LAK on r²SCAN geometries predicts that an O atom (bonded to 1 In and 2 Ga; 3.91 Å from the defect) at an O vacancy holding two H (charge 0; as two H on metals; the missing O was bonded to 2 Ga and 1 Zn; nearest metals Ga at 1.7 Å, Ga at 1.9 Å, Zn at 2.0 Å, Zn at 3.8 Å and In at 3.9 Å) in amorphous InGaZnO4 (remark: such values missed their lab check; a learned potential made the glass) has a ¹⁷O C_Q of 4.65 MHz.